First-principles data

r2SCAN+U+rVV10 shifted to the HSE06 gap gives TlAgFeCl5 [C2/c, monoclinic] a threshold energy for direct absorption of 10 per micrometer of 2.03 eV.
r2SCAN+rVV10 shifted to the HSE06 gap predicts that C14H10N4 [P-1] has a threshold energy for direct absorption of 10 per micrometer of 4.13 eV.
r2SCAN shifted to the HSE06 gap gives Sr2CuAgP2 [P-6m2, hexagonal] a threshold energy for direct absorption of 10 per micrometer of 2.41 eV.
r2SCAN shifted to the HSE06 gap predicts that Ho2Cu(SO4)2(TeO3)2 [P-1, triclinic] (remark: 4f levels left out) has a threshold energy for direct absorption of 10 per micrometer of 6.55 eV.